| compound | space group | system | functional | remark | result |
|---|---|---|---|---|---|
| decomposition of SiH3I* to SiH3* + I* over silicon-terminated C54 TiSi2(111) with additional preadsorbed silicon (15.4 atoms/nm²) | - | 1.36 nm² cell | harmonic transition-state theory on RPBE//rev-vdW-DF2 | the surface itself rearranges; the layer is metastable | log10 of the reaction probability per collision from the gas (300 °C) -9.1 |
| ordered Hf0.5Zr0.5O2 | Pc, monoclinic | H–Y defect pair (H(i)–Y(Hf)), polar orthorhombic phase, Hf and Zr in alternate (001) planes, charge -2, C1 symmetry | RPBE at r2SCAN's lattice | - | bond length H-Zr (at the defect) 1.992 Å |
| EtOH adsorbed on β-Si3N4(0001) with 6.0 NH2 and 6.0 NH per nm² | - | coverage 0.67 per nm², intact | RPBE-D3//r2SCAN+rVV10 | not checked against measurements | adsorption energy (negative if bound) -0.58 eV |
| hydroxylated monoclinic ZrO2(-111), with 4.5 bridging OH per nm² | - | Cl atom (in Cl3Si; bonded to Si) of the adsorbed product of the step O-H* + SiCl4 → O-SiCl3* + HCl, coverage 0.75 per nm² | HSE06 ΔSCF on r2SCAN+rVV10 geometries | not checked against measurements; the product may have lower forms | core-level Cl 2p3/2 binding-energy shift (relative to Cl bonded to Si in gaseous SiCl4) -1.66 eV |